Computed values

Compound  Space group  Theory  Remark  Conduction-band effective mass [m₀]
KLiMgO2  C2/m  vdW-DF-cx  -  0.43
SrCaS2O8  P-3m1  PBEsol  -  0.69
Sr3CaCl8  I4/mmm  r2SCAN+D3(BJ)-ATM  doubtful  0.69
LiYSe2  R3m  PBEsol  -  0.58